Calculated properties

## gas-phase reaction Ba(OMe)2 → Ba(OMe) + OMe
a collision-limit estimate on PBE0-D3(BJ) results
remark: not checked against measurements
log10 of an upper bound on the high-pressure rate constant in s⁻¹ (200 °C): -23.5
log10 of an upper bound on the high-pressure rate constant in s⁻¹ (300 °C): -16.4
log10 of an upper bound on the high-pressure rate constant in s⁻¹ (400 °C): -11.5

## the gas-phase reaction [IrCl(CO)2]2 → 2 IrCl(CO)2
a collision-limit estimate on ωB97M(2)//PBE0-D3(BJ) results
remark: not checked against measurements
log10 of an upper bound on the high-pressure rate constant in s⁻¹ (200 °C): -9.3
log10 of an upper bound on the high-pressure rate constant in s⁻¹ (300 °C): -4.2
log10 of an upper bound on the high-pressure rate constant in s⁻¹ (400 °C): -0.7